First-principles data

1. threefold-coordinated C atom (Si_3≡C•) near the interface of SiO2 on polar 4H-SiC faces, 0.8 Å into the 4H-SiC from interface 2, the C face, (000-1), of 4H-SiC against SiO2, total charge +1, reaction: among the atoms of C-H + H in a bond of the channel, a step that breaks C-H and Si-H and forms C-H and C-Si: HISS (remark: one path at one site in one model; the products have a lower arrangement; the same calculation in HSE06 missed its lab check) energy difference between final and initial states, E_f − E_i 0.11 eV